r2SCAN meta-GGA predicts that B on Si's site next to Te on Si's site in diamond cubic Si (Fd-3m) (charge 0, Cs but nearly C3v symmetry, atom: the defect's B, with 3 Si and 1 Te as neighbours) (remark: a nearby empty level may soften the modes too much) has a largest eigenvalue of the on-site force-constant matrix (all other atoms held fixed) of 14.3 eV/Å², a middle eigenvalue of the on-site force-constant matrix with all other atoms held fixed of 13.7 eV/Å² and a minimum principal value of the onsite force-constant tensor Φ_ii (all other atoms clamped) of 5.58 eV/Å².
r2SCAN meta-GGA gives Ge on Al's site next to interstitial H in alpha-Al2O3 (R-3c) (charge -1, C3 symmetry, atom: the defect's H, with 1 Ge and 1 Al as neighbours) a largest eigenvalue of the on-site force-constant matrix (all other atoms held fixed) of 24.2 eV/Å², a middle eigenvalue of the on-site force-constant matrix with all other atoms held fixed of 5.00 eV/Å², a minimum principal value of the onsite force-constant tensor Φ_ii (all other atoms clamped) of 4.99 eV/Å² and a ΔZPE (H − D, harmonic approximation) of 87 meV.
r2SCAN meta-GGA predicts that the Si_i defect in 4H-CSi (4H polytype, charge +4, C3v symmetry, atom: the defect's Si, with 4 C and 6 Si as neighbours) has a largest eigenvalue of the on-site force-constant matrix (all other atoms held fixed) of 32.6 eV/Å², a middle eigenvalue of the on-site force-constant matrix with all other atoms held fixed of 32.3 eV/Å² and a minimum principal value of the onsite force-constant tensor Φ_ii (all other atoms clamped) of 32.2 eV/Å².
r2SCAN meta-GGA predicts that the Si_Hf-C_O associate in m-HfO2 (charge +2, at a 3-fold site of O, C1 symmetry, atom: the defect's C, with 2 O, 1 Si and 1 Hf as neighbours) has a largest eigenvalue of the on-site force-constant matrix (all other atoms held fixed) of 36.1 eV/Å², a middle eigenvalue of the on-site force-constant matrix with all other atoms held fixed of 22.5 eV/Å² and a minimum principal value of the onsite force-constant tensor Φ_ii (all other atoms clamped) of 15.9 eV/Å².